Simulation summary

crystal	space group	case	method	minimum optical phonon frequency ω$_{min}$ at the Γ point (imaginary modes negative) [cm-1]
Ce$_2$O$_2$Se (cerium oxyselenide)	P$\bar{3}$m1, no. 164	fixed Ce$_2$O$_2$S cell	GGA-PBEsol	118.3